Formula & Case & Functional & Remark & Result \\
\hline
non-crystalline In–Ga–Zn oxide with [In]:[Ga]:[Zn] = 2:1:3 & O atom (bonded to 2 In, 1 Ga and 1 Zn; 3.08 Å from the defect) at interstitial H (charge -1; as a hydroxyl; nearest metals Zn at 2.4 Å, Ga at 2.5 Å, In at 2.7 Å, In at 2.7 Å and In at 2.7 Å) & LAK on r2SCAN geometries & such values missed their lab check; a learned potential made the glass; metals trap two of the electrons, and in HSE06 such forms are almost never as stable as charge +1; includes a lasting rearrangement of the glass & ¹⁷O C_Q -2.13 MHz \\
amorphous In-Ga-Zn oxide (In:Ga:Zn = 1:1:2) & O atom (bonded to 1 Ga and 3 Zn; 3.43 Å from the defect) at an O vacancy (charge 0; the missing O was bonded to 1 In, 1 Ga and 2 Zn; nearest metals Ga at 1.7 Å, Zn at 1.7 Å, In at 1.8 Å, Zn at 2.3 Å and In at 3.4 Å) & LAK on r2SCAN geometries & such values missed their lab check; a learned potential made the glass; the sign means little, as η is near 1 & ¹⁷O C_Q 1.57 MHz \\
non-crystalline In-Ga oxide of metal composition In:Ga = 1:1 & O atom (bonded to 4 In; 3.67 Å from the defect) at interstitial H (charge +1; as a hydroxyl; nearest metals In at 2.7 Å, In at 2.7 Å, In at 2.9 Å, Ga at 2.9 Å and In at 3.0 Å) & HSE06 on r2SCAN geometries & such values missed their lab check; a learned potential made the glass & ¹⁷O C_Q -1.94 MHz \\
amorphous In-Ga-Zn oxide (In:Ga:Zn = 5:1:6) & O atom (bonded to 4 In; 3.44 Å from the defect) at an O vacancy holding one H (charge -1; as H on metal; the missing O was bonded to 3 In; nearest metals In at 1.9 Å, In at 2.2 Å, In at 2.4 Å, In at 2.5 Å and Ga at 3.6 Å) & HSE06 on r2SCAN geometries & such values missed their lab check; a learned potential made the glass; it may ionize in a larger cell; metals trap two of the electrons, and in HSE06 such forms are almost never as stable as charge +1; includes a lasting rearrangement of the glass & ¹⁷O C_Q 2.43 MHz \\
amorphous InGaZnO4 of low density (5.24 g/cm³) & O atom (bonded to 1 In and 2 Zn at 1.86 to 2.05 Å), defect-free, quenched sample 3 & LAK on r2SCAN geometries & such values missed their lab check; a learned potential made the glass & ¹⁷O C_Q 3.88 MHz \\
non-crystalline Ga-Zn oxide of metal composition Ga:Zn = 2:1 & O atom (bonded to 3 Ga; 2.84 Å from the defect) at an O vacancy holding one H (charge -1; as H on metal; the missing O was bonded to 2 Ga and 1 Zn; nearest metals Ga at 1.3 Å, Ga at 2.0 Å, Zn at 2.1 Å, Ga at 3.1 Å and Ga at 3.3 Å) & LAK on r2SCAN geometries & such values missed their lab check; a learned potential made the glass; metals trap two of the electrons, and in HSE06 such forms are almost never as stable as charge +1 & ¹⁷O C_Q 5.72 MHz \\
amorphous In-Zn oxide (In:Zn = 2:1) & O atom (bonded to 3 In at 2.09 to 2.13 Å), defect-free, quenched sample 1 & HSE06 on r2SCAN geometries & such values missed their lab check; a learned potential made the glass & ¹⁷O C_Q 3.84 MHz \\
non-crystalline In-Ga oxide of metal composition In:Ga = 1:5 & O atom (bonded to 1 In and 3 Ga; to 1 In and 2 Ga without the defect; 2.53 Å from the defect) at an O vacancy holding one H (charge -1; as H on metal; the missing O was bonded to 3 Ga; nearest metals Ga at 2.1 Å, Ga at 2.2 Å, Ga at 2.3 Å, Ga at 3.1 Å and Ga at 3.7 Å) & HSE06 on r2SCAN geometries & such values missed their lab check; a learned potential made the glass; metals trap two of the electrons, and in HSE06 such forms are almost never as stable as charge +1; includes a lasting rearrangement of the glass & ¹⁷O C_Q 4.16 MHz \\
non-crystalline In–Ga–Zn oxide with [In]:[Ga]:[Zn] = 2:1:1 & O atom (bonded to 2 In and 2 Zn; 2.51 Å from the defect) at interstitial H (charge -1; as H on metal; nearest metals In at 1.8 Å, In at 2.3 Å, Zn at 2.4 Å, Zn at 3.0 Å and Zn at 3.1 Å) & LAK on r2SCAN geometries & such values missed their lab check; a learned potential made the glass; usually not the lowest form at this charge & ¹⁷O C_Q -1.47 MHz \\
amorphous Ga-Zn oxide (Ga:Zn = 1:1) & O atom (bonded to 4 Zn at 1.92 to 2.21 Å), defect-free, quenched sample 2 & HSE06 on r2SCAN geometries & such values missed their lab check; a learned potential made the glass & ¹⁷O C_Q 3.50 MHz \\
non-crystalline In-Zn oxide of metal composition In:Zn = 1:3 & O atom (bonded to 4 Zn at 1.87 to 2.26 Å), melt-quench model no. 3, without defects & LAK on r2SCAN geometries & such values missed their lab check; a learned potential made the glass & ¹⁷O C_Q 1.67 MHz \\
non-crystalline In-Zn oxide of metal composition In:Zn = 1:5 & O atom (bonded to 1 In and 3 Zn; 3.60 Å from the defect) at an O vacancy (charge +2; the missing O was bonded to 2 In and 2 Zn; nearest metals In at 1.8 Å, Zn at 2.2 Å, Zn at 2.5 Å, In at 2.9 Å and Zn at 3.2 Å) & HSE06 on r2SCAN geometries & such values missed their lab check; a learned potential made the glass & ¹⁷O C_Q 2.12 MHz \\
non-crystalline In–Ga–Zn oxide with [In]:[Ga]:[Zn] = 5:1:3 & O atom (bonded to 4 In at 2.15 to 2.30 Å), melt-quench model no. 1, without defects & r2SCAN with semicore states & such values missed their lab check; a learned potential made the glass & ¹⁷O C_Q 2.62 MHz \\
non-crystalline Ga-Zn oxide of metal composition Ga:Zn = 1:2 & O atom (bonded to 1 Ga and 3 Zn at 1.93 to 2.03 Å), melt-quench model no. 1, without defects & LAK on r2SCAN geometries & such values missed their lab check; a learned potential made the glass & ¹⁷O C_Q 1.55 MHz \\
Ga$_{2}$O$_{3}$ (amorphous) & O atom (bonded to 3 Ga at 1.87 to 1.97 Å) (the 2nd highest in coupling of 3 such), melt-quench model no. 2, without defects & r2SCAN & such values missed their lab check; a learned potential made the glass & ¹⁷O C_Q 5.94 MHz; quadrupolar asymmetry parameter η$_{Q}$ 0.32 \\
non-crystalline In–Ga–Zn oxide with [In]:[Ga]:[Zn] = 4:2:3 & O atom (bonded to 1 In, 1 Ga and 1 Zn; 2.82 Å from the defect) at an O vacancy holding two H (charge +2; as one H on metal and a hydroxyl; the missing O was bonded to 1 In, 1 Ga and 2 Zn; nearest metals Ga at 1.8 Å, Zn at 2.1 Å, In at 2.5 Å, Zn at 2.9 Å and Zn at 3.5 Å) & r2SCAN & such values missed their lab check; a learned potential made the glass & ¹⁷O C_Q 5.05 MHz; quadrupolar asymmetry parameter η$_{Q}$ 0.34 \\
non-crystalline In–Ga–Zn oxide with [In]:[Ga]:[Zn] = 2:1:2 & O atom (bonded to 2 In and 1 Ga at 1.86 to 2.12 Å), melt-quench model no. 2, without defects & r2SCAN & such values missed their lab check; a learned potential made the glass & ¹⁷O C_Q 4.45 MHz; quadrupolar asymmetry parameter η$_{Q}$ 0.58 \\
non-crystalline In-Ga oxide of metal composition In:Ga = 1:2 & O atom (bonded to 2 In and 2 Ga at 1.87 to 2.38 Å), melt-quench model no. 2, without defects & r2SCAN with semicore states & such values missed their lab check; a learned potential made the glass & ¹⁷O C_Q 2.84 MHz \\
non-crystalline In–Ga–Zn oxide with [In]:[Ga]:[Zn] = 3:1:1 & O atom (neighbours In at 2.11 Å (which has 5 O), In at 2.14 Å (6 O), In at 2.18 Å (6 O), In at 2.31 Å (4 O); 2.59 Å from the defect) at an O vacancy (charge 0; the missing O was bonded to 4 In; nearest metals In at 1.9 Å, In at 2.0 Å, In at 2.6 Å, In at 2.6 Å and In at 3.6 Å) & r2SCAN & such values missed their lab check; a learned potential made the glass & ¹⁷O C_Q -2.11 MHz; quadrupolar asymmetry parameter η$_{Q}$ 0.71 \\
amorphous In-Ga-Zn oxide (In:Ga:Zn = 10:1:1) & O atom (bonded to 3 In and 1 Ga at 2.04 to 2.30 Å), defect-free, quenched sample 3 & r2SCAN with semicore states & such values missed their lab check; a learned potential made the glass & ¹⁷O C_Q 0.57 MHz \\
amorphous In-Ga-Zn oxide (In:Ga:Zn = 1:1:4) & O atom (bonded to 1 Ga and 2 Zn; 3.73 Å from the defect) at an O vacancy (charge 0; the missing O was bonded to 1 In, 1 Ga and 1 Zn; nearest metals Ga at 1.4 Å, Zn at 1.5 Å, In at 2.8 Å, Ga at 3.3 Å and Zn at 3.5 Å) & r2SCAN & such values missed their lab check; a learned potential made the glass & ¹⁷O C_Q 4.38 MHz; quadrupolar asymmetry parameter η$_{Q}$ 0.50 \\
amorphous In-Ga-Zn oxide (In:Ga:Zn = 1:3:2) & O atom (bonded to 1 In and 3 Zn; 3.47 Å from the defect) at interstitial H (charge -1; as a hydroxyl; nearest metals Ga at 2.4 Å, Zn at 2.5 Å, In at 3.1 Å, Ga at 3.4 Å and Zn at 3.7 Å) & r2SCAN & such values missed their lab check; a learned potential made the glass; it may ionize in a larger cell; metals trap two of the electrons, and in HSE06 such forms are almost never as stable as charge +1 & ¹⁷O C_Q -2.80 MHz; quadrupolar asymmetry parameter η$_{Q}$ 0.32 \\
non-crystalline Ga-Zn oxide of metal composition Ga:Zn = 1:5 & O atom (bonded to 1 Ga and 3 Zn; 2.85 Å from the defect) at interstitial H (charge +1; as a hydroxyl; nearest metals Zn at 2.4 Å, Zn at 2.4 Å, Zn at 2.6 Å, Zn at 2.8 Å and Zn at 2.8 Å) & r2SCAN & such values missed their lab check; a learned potential made the glass; includes a lasting rearrangement of the glass & ¹⁷O C_Q -2.33 MHz; quadrupolar asymmetry parameter η$_{Q}$ 0.87 \\
non-crystalline In–Ga–Zn oxide with [In]:[Ga]:[Zn] = 3:1:2 & O atom (bonded to 2 In and 2 Zn; 3.60 Å from the defect) at interstitial H (charge -1; as H on metal; nearest metals Ga at 1.6 Å, In at 2.2 Å, Zn at 3.2 Å, Zn at 3.3 Å and Zn at 3.3 Å) & LAK on r2SCAN geometries & such values missed their lab check; a learned potential made the glass; usually not the lowest form at this charge & ¹⁷O C_Q 2.23 MHz \\